DFT results

## LuCsF$_4$ in Cmcm
r2SCAN results
energy above the convex hull: 35 meV/atom
cohesive energy per atom: 5.33 eV/atom
calculated density: 4.99 g/cm³

## Sr2TiS8O28 in P21/c
r2SCAN results
volume per atom: 15 A^3/atom

## Cd$_2$MgO$_3$ in Cc
r2SCAN shifted to the HSE06 gap results
calculated absorption threshold measured from the band-gap energy: 0.04 eV
direct-transition absorption onset at α = 10 × 10⁴ cm⁻¹: 2.71 eV
absorption coefficient at 589 nm from direct transitions: 2.0 per μm
ideal PCE at 0.5 μm absorber thickness (direct transitions only): 21.4 %

## Al$_2$NbTa$_2$ in P4/mbm
r2SCAN results
plasma energy: 3.69 eV
RMS Fermi velocity: 5.38 ×10⁵ m/s
product of electrical resistivity ρ and carrier mean free path λ: 20.1 ×10⁻¹⁶ Ω m²
minimum plasma energy ħω_p: 2.93 eV
ħω_p (max): 4.87 eV
resistivity–mean free path product along the best axis: 11.5 ×10⁻¹⁶ Ω m²

## Ga3Bi in P4mm
r2SCAN results
volume-normalized absorption cross section of a small nanosphere in water (400–700 nm): 6.2 μm²/μm³
volume-normalized absorption cross section of a small nanosphere in water (700–1350 nm): 2.4 μm²/μm³

## SF$_7$B in Pnma
r2SCAN results
band gap E$_g$ neglecting spin-orbit coupling (r2SCAN): 6.05 eV

## Pb$_5$Cu$_2$(CO$_3$)(SO$_4$)$_3$(OH)$_6$ in Pmn2$_1$
HSE06 results
calculated band gap E$_g$: 4.3 eV

## PdPtAu2Sn6 in P21/c
r2SCAN results
4d orbital population per Pd atom (occupied states): 9.3
barycentre of the filled part of the Pd 4d band referenced to the Fermi energy: -3.63 eV
5d orbital population per Pt atom (occupied states): 9.0
barycentre of the filled part of the Pt 5d band referenced to the Fermi energy: -3.77 eV
5d orbital population per Au atom (occupied states): 9.6
barycentre of the filled part of the Au 5d band referenced to the Fermi energy: -5.02 eV

## Cs3B3Se10 in P-1
r2SCAN+rVV10 results
effective mass of electrons at an angle of 15° to the crystallographic b axis: 1.4 m_0
electron effective mass at 22° from [10−1]: 4.2 m_0
electron effective mass at 12° from [1−11]: 9.1 m_0

## C$_9$H$_6$BrClO in P2$_1$/c
r2SCAN+rVV10 results
2p orbital population per C atom (occupied states): 2.7
mean energy of the filled carbon 2p states measured from the valence band edge: -4.57 eV
1s orbital population per H atom (occupied states): 0.7
mean energy of the filled hydrogen 1s states measured from the valence band edge: -5.36 eV
2p orbital population per O atom (occupied states): 4.6
mean energy of the filled oxygen 2p states measured from the valence band edge: -3.30 eV

## Al$_3$GaIrSr in Pmma
r2SCAN results
plasma energy: 3.95 eV
RMS Fermi velocity: 6.41 ×10⁵ m/s
product of electrical resistivity ρ and carrier mean free path λ: 21.4 ×10⁻¹⁶ Ω m²
minimum plasma energy ħω_p: 3.08 eV
ħω_p (max): 4.51 eV
resistivity–mean free path product along the best axis: 17.1 ×10⁻¹⁶ Ω m²

## Zn$_3$Ti$_2$Zr$_3$ in Immm
r2SCAN results
4d orbital population per Zr atom (occupied states): 3.5
barycentre of the filled part of the Zr 4d band referenced to the Fermi energy: -1.56 eV
3d orbital population per Ti atom (occupied states): 2.9
barycentre of the filled part of the Ti 3d band referenced to the Fermi energy: -1.15 eV
3d orbital population per Zn atom (occupied states): 9.9
barycentre of the filled part of the Zn 3d band referenced to the Fermi energy: -7.20 eV

## HgAgBr$_3$ in Cmc2$_1$
r2SCAN+rVV10 results
average net Bader charge per Ag atom: 0.52 e
average net Bader charge per Hg atom: 0.70 e
average net Bader charge per Br atom: -0.41 e

## BaCaZn2Si2 in P-3m1
r2SCAN results
E$_f$: -0.5 eV/atom

## Ru$_4$VSc$_3$ in P4/mmm, recoil-free γ-ray resonance absorption by ruthenium-99
r2SCAN results
average isomer shift relative to Ru metal: -0.06 mm/s

## Ra2HgF8 in Immm
r2SCAN results
ρ × λ (worst axis): 664 ×10⁻¹⁶ Ω m²
degree of transport spin polarisation: -74 %